Simulation summary

| Crystal | System | Theory | Remark | Stable charge state q for any E_F in the a-InGa3Zn2O8 gap [e] |
|---|---|---|---|---|
| W substituting for Ga, with H added, near the a-HfO2/a-InGa3Zn2O8 interface | depth in a-InGa3Zn2O8 = 5.8 Å, relative to interface 1 | r2SCAN | one site in one model; shallow levels aren't counted; includes a wider rearrangement of the stack | 4 |
| V_O defect in the interface region of a-Al2O3 on a-InGa3Zn2O8 | 0.8 Å deep in the a-InGa3Zn2O8 layer measured from interface 2, bonded to 1 Al and 2 Ga | r2SCAN | one site in one model; shallow levels aren't counted; a lower structure may be missing | 2 |